We ran ωB97X-D3(BJ) on gaseous MoCl3(NCMe)2 (name: bis(acetonitrile)trichloromolybdenum) and found that its Hirshfeld spin population on each acetonitrile ligand is 0.10.